Simulation summary

BLYP gives hexagonal Na2SeO (No. 187) (at 5 GPa) (remark: doubtful: the gap is so narrow that the bands may be crossed or inverted) a calculated smallest direct gap of 0.110 eV.

PBE0@PBE predicts that monoclinic GeSi5N8 (No. 6) has a calculated smallest direct gap of 6.347 eV.

GW (G0W0@PBEsol) predicts that cubic AlF3 (-3% biaxial strain in the (001) plane) has a calculated smallest direct gap of 13.45 eV. In the lab, unstrained AlF3 (R-3c) shows a band gap of 11.0 eV (approximate value).

LDA (VWN) predicts that trigonal MgZnSe2 (No. 156) (-1.6% biaxial strain in the (0001) plane) has a calculated smallest direct gap of 1.499 eV.